Calculated properties

Within TASK on r2SCAN geometries, InGaZnO₄ (space group R3m) doped with 1.4×10²¹ cm⁻³ W on 11.1% of the In sites (host crystal with unmixed Ga and Zn layers at its undoped r2SCAN lattice constants, regularly spaced neutral dopants on sites with mirror symmetry only, without spin-orbit effects) (remark: not checked against measurements; dopant states pin the Fermi level, so the carrier count is an estimate) is found to have a doped-to-undoped conduction band velocity ratio at the filling level for one electron per dopant, corrected for supercell band folding of 0.98, a Bloch spectral weight of the unfolded CB where E_F would lie if each dopant donated one electron of 95 %, a W character of the CB (at E_F for 1 e⁻ per dopant) of 2.6 % and a projected weight of the undoped conduction band on the atom to be replaced, at the level one electron per dopant would reach of 2.8 %. crystalline GaAs (F-43m) containing 6.25 Si_Ga impurities per hundred Ga sites (1.4×10²¹ cm⁻³) (periodically doped with neutral impurities, r2SCAN cell parameters from before doping, excluding SOC) was studied in r2SCAN (remark: not checked against measurements), where its band velocity renormalization v/v_undoped at the Fermi surface (corrected for Brillouin-zone folding) equals 0.99, its fraction of spectral weight remaining in the unfolded band at the Fermi surface (FS) equals 92 %, its Si character of the band at the Fermi surface equals 6.8 % and its replaced-atom character of the undoped band at the Fermi surface equals 3.9 %. the P63mc phase of ZnO incorporating 1.2×10²¹ Mo atoms per cm³ in place of 2.78% of its Zn atoms (without spin-orbit coupling, r2SCAN cell size and shape kept as before doping, periodically spaced neutral dopants, local point group 3m) was studied in HSE06 on r2SCAN geometries (remark: not checked against measurements), where its band velocity renormalization v/v_undoped at the Fermi surface (corrected for Brillouin-zone folding) equals 0.98, its fraction of spectral weight remaining in the unfolded band at the Fermi surface (FS) equals 93 %, its Mo character of the band at the Fermi surface equals 2.8 % and its replaced-atom character of the undoped band at the Fermi surface equals 1.2 %.